Computed values

Li3Ta3OS2F12 [Cc] | r²SCANh | calculated VBM–CBM gap: 4.34 eV
orthorhombic Na₂LiMnF₅ [Ima2] | a learned potential, harmonic, on a structure that the potential relaxed and DFT didn't | lowest zone-center optical phonon frequency (MLIP, imaginary shown as negative): 56 1/cm | MLIP highest zone-center phonon frequency without the non-analytical correction: 524 1/cm | lowest vibrational wavenumber among modes that double the unit cell (machine-learned force field, negative when imaginary): 42 1/cm | imaginary soft-mode frequency from an ML potential (most negative value, 0 if none): 0 1/cm | phonon ω_max (MLIP): 568 1/cm | ⟨ω_ph⟩ (ML potential): 256 1/cm
monoclinic LuAu₂ScSe₄ [P2₁/c] | r²SCANh | calculated VBM–CBM gap: 2.28 eV
rhombohedral Bi₄CuGeIr₇Te₃Se₈ [R3], (011̄2) facet | DFT (r2SCAN) (remark: may be polar) | surface formation energy: 0.91 J/m2
tetragonal Ga₄GeTe₄ [I4̄] | r²SCANh | static dielectric constant κ: 12.4
cubic Ba₈Hf₃Zr₅O₂₄ [Pm3̄m] | DFT (r2SCAN) (remark: without LO-TO splitting) | top zone-centre optical mode: 806 1/cm
Cu2Be3Te4 [Pm] | r²SCAN+rVV10 | theoretical density: 5.71 g/cm³ | energy of cohesion: 3.57 eV atom⁻¹
tetragonal MgPdAs [I4/mmm], (0 0 1) facet | DFT (PBEsol) | surface formation energy: 0.75 J/m2